Calculated properties

MnFeBr4, 2D sheet, uniaxial ΔL/L_0 = +1% along the in-plane direction orthogonal to a shortest lattice vector
functional: r²SCAN
remark: doubtful: the run may have ended in a false, metastable or unconverged electronic or spin state
vacuum work function: 5.2 eV

HfTaN2 (space group P-6m2, #187), pressure: 6 GPa
functional: PBEsol
calculated E_g: 0.0 eV

ZnSnO2 (space group Pmm2, #25), pressure: 6 GPa
functional: PBEsol+D3(BJ)
calculated smallest valence-to-conduction band gap at the same k-point: 0.835 eV

Mo4AlS8 (space group F-43m, #216), under biaxial strain of -0.75% in the (001) plane
functional: PBEsol
remark: doubtful: the average over energy may be far from the value at the Fermi level itself, and can even change the other way
DOS near E_F (about ±0.4 eV): 0.368 states/eV per atom
spin polarization near E_F: -9.13 %

ScB5N6 (space group P-62m, #189), with the lattice vectors of AlB5N6
functional: r2SCAN+D3(BJ)
remark: doubtful
orientationally averaged effective hole mass (harmonic average): 1.903 m_0

MoN (molybdenum mononitride) (space group P63/mmc, #194), under biaxial strain of -1.5% in the (0001) plane
functional: AM05
DOS near E_F (about ±0.2 eV): 0.395 states/eV per atom

ordered In0.5Sc0.5N (space group P-4m2, #115), with the lattice vectors of InGaN2
functional: PBE
average nearest-neighbour interatomic distance: 2.060 Å
average Sc-site bond length (4 nearest neighbors): 2.042 Å

PbSiSb2 (space group R3m)
functional: rev-vdW-DF2
volume per atom: 35 A^3/atom